{"formula": "amorphous Si₃N₄ with 4.3×10¹⁴ cm⁻² NH₂ and 4.3×10¹⁴ cm⁻² NH", "case": "bis(2,4-dimethylpentadienyl)ruthenium adsorbed, 1.16 nm² supercell", "xc": "rev-vdW-DF2//r2SCAN+rVV10", "remark": "not checked against measurements; one patch of a glass that a learned potential made; the slab has a lower form", "adsorption energy of the intact molecule, negative when bound [eV]": -0.74}
{"formula": "amorphous SiO₂ surface bearing 4.1 OH groups per nm²", "case": "2,2,6,6-tetramethyl-3,5-heptanedione (enol) adsorbed, 1.45 nm² supercell", "xc": "r2SCAN+rVV10", "remark": "not checked against measurements; one patch of a glass that a learned potential made; the slab has a lower form", "adsorption energy of the intact molecule, negative when bound [eV]": -1.26}
{"formula": "amorphous Al2O3 with 7.2 OH per nm²", "case": "tetrakis(dimethylamido)molybdenum adsorbed on a full inhibitor layer of bis(dimethylamino)dimethylsilane (bound by SiMe2(NMe2)2 + H* → SiC4H12N* + C2H7N; 1.8 per nm²), 1.11 nm² cell", "xc": "HSE06-D3(BJ)//r2SCAN+rVV10", "remark": "not checked against measurements; one patch of a glass that a learned potential made; the slab has a lower form", "adsorption energy of the intact molecule, negative when bound [eV]": -0.68}
{"formula": "clean Ru(0001)", "case": "trimethylaluminium adsorbed on a full inhibitor layer of butanethiol (bound by BuSH → C4H9S* + ½ H2; 5.7 per nm²), 1.57 nm² supercell", "xc": "rev-vdW-DF2//r2SCAN+rVV10", "remark": "not checked against measurements", "adsorption energy of the intact molecule, negative when bound [eV]": -0.35}